Computed values

r2SCAN+rVV10 run on Cu2CdGeTe3S (Cm) finished: bulk modulus = 59 GPa
r2SCAN+rVV10 run on TlHoTe2(0001) surface (R-3m) finished: E_surf = 0.32 J m-2
r2SCAN+rVV10 run on Cd4ZnO5 (R3m) finished: rigidity modulus = 15 GPa, Young modulus = 42 GPa
r2SCAN+rVV10 run on YGaS3 (Cmcm) finished: net spin moment = 0.00 Bohr magnetons per atom
PBEsol run on Ta3Si (P42/n), (100) surface finished: E_surf = 3.00 J m-2
r2SCAN+rVV10 run on Sr3InO (Pm-3m) finished: maximum local moment m_max = 0.25 Bohr magnetons, magnetisation μ0M = 0.00 T, magnitude of the spin polarization at the Fermi level = 0.00 %, E(lowest non-FM order) − E(FM) = -11 meV per magnetic atom
r2SCAN, Reuss's bound at 300 K run on SrGd2O4 (Pnma) finished: bulk modulus (Reuss bound) at 300 K calculated with r²SCAN = 102.2 GPa
the study of a defect (r2SCAN, against HSE06's band edges) run on HfGe2O6 (C2/c), Sc at an interstitial site finished: defect formation energy E_f (EF at midgap, most favorable chemical potentials) = 0.59 eV, interstitial E_f at EF = Eg/2 (elemental chemical potential) = -5.11 eV
r2SCAN+U run on manganosite (MnO), (1 0 0)-oriented surface finished: E_vac − E_VBM = 4.28 eV
HSE06 with spin-orbit coupling run on SiTeS (P21/c) finished: ΔEg (smallest vertical gap minus band gap, HSE06 with SOC) = 0.07 eV, HSE06 band gap reduction due to spin-orbit coupling = 0.03 eV
r2SCAN+U run on Sr2CrO4 (I4/mmm) finished: ΔEf = -2.80 eV per atom
r²SCAN run on MoFe31Pd32 (I4/mmm) finished: maximum local moment m_max = 3.30 Bohr magnetons, magnetisation μ0M = 1.42 T, magnitude of the spin polarization at the Fermi level = 56 %, E(lowest non-FM order) − E(FM) = 18 meV per magnetic atom
r²SCAN run on AgCr3O8 (C2/m) finished: calculated band gap Eg = 1.26 eV
the study of adsorption in HSE06+D4 (starting from r2SCAN's structures) run on BaPtAs2(0 1 0) surface (Cmcm) (remark: at this coverage) finished: ΔE_ads of H (HSE06-D4) = 0.65 eV, hydrogen adsorption energy minus sulfur adsorption energy using HSE06 with the D4 dispersion correction = 1.00 eV
r2SCAN+rVV10 run on CsAlO2 (Fd-3m), (111) surface finished: E_vac − E_VBM = 3.06 eV
r²SCAN run on BaV2O6 (C222) finished: surface oxygen vacancy formation energy = 2.99 eV